crystal & symmetry & theory & lowest optical phonon at the zone centre (negative if imaginary) [cm⁻¹] \\
\hline
trigonal Hg$_{2}$SSe & P3m1 & PBE & 22.02 \\